Simulation summary

r2SCAN meta-GGA run on tetragonal Hf₅In₃ [P4/mmm], (110)-oriented surface, film 4.3 angstroms in thickness finished: nearest-neighbor distance averaged over all atoms = 3.023 Å, film thickness measured between the outermost atomic centers = 2.374 Å, minimum nearest-neighbour distance = 2.949 Å
rVV10 run on monoclinic MgPb₂I₆ [C2/m], two-dimensional (2D) nanosheet, 1L finished: computed band gap = 2.6 eV
rev-vdW-DF2 run on InGaSe2 [P3m1], sheet, 2 layers finished: computed smallest valence-to-conduction band gap at the same k-point = 0.973 eV
rMS-RPBEl run on tetragonal AgAl [P4/mmm] finished: DOS near E_F (about ±0.2 eV) = 0.336 states/eV per atom